Simulation summary

When the Σ35 (513)[11-2] symmetric tilt grain boundary in diamond-cubic Si is calculated with DFT-r2SCAN, the shortest distance between two silicon atoms is 2.32 angstrom. When cubic cobalt silicide (CoSi$_2$) (Fm-3m, cubic) (fluorite-type structure, in compression along [111], other stresses relaxed) is calculated with DFT-r2SCAN (remark: past the first instability in r2SCAN), the minimum Si–Si distance at maximum stress among atoms that are neighbors in the unstrained crystal is 2.41 angstrom, the max. Si-Si interatomic distance at max. stress (zero-strain neighbor list) is 2.91 angstrom, the smallest cobalt–silicon separation at maximum stress between atoms that were neighbours at zero strain is 2.12 angstrom and the maximum Co–Si bond length at peak stress (bonds as defined in the unstrained crystal) is 2.34 angstrom. When gaseous Si5H12⁺ (doublet, cation of: neopentasilane) is calculated with ωB97X-D3(BJ), the shortest Si-Si distance (center to ligand) is 2.340 Å, the longest Si-Si distance (center to ligand) is 2.423 Å, the smallest Si-Si-Si angle (at the central atom) is 77 degrees and the largest Si-Si-Si angle (at the central atom) is 124 degrees. When the (107)[010] symmetric tilt grain boundary in C11b WSi2 is calculated with DFT-r2SCAN, the shortest silicon-silicon distance is 2.25 angstrom, the nearest-neighbor Si-W distance (shortest) is 2.50 angstrom and the shortest tungsten-tungsten distance is 3.12 angstrom. When the (133) twin in C54-TiSi$_2$ (with a the shortest axis and c the longest) is calculated with DFT-r2SCAN, the shortest silicon-silicon distance is 2.45 angstrom, the nearest-neighbor Si-Ti distance (shortest) is 2.46 angstrom and the shortest titanium-titanium distance is 3.02 angstrom. When the Si_Ni substitutional defect at the (011) twin boundary of MnP-type NiSi (3.01 solute atoms per nm²) is calculated with DFT-r2SCAN, the shortest silicon-silicon distance is 2.42 angstrom, the nearest-neighbor Si-Ni distance (shortest) is 2.46 angstrom, the Bader charge of the Si solute is 0.09 e and the normal expansion relative to the clean grain boundary is 0.29 angstrom.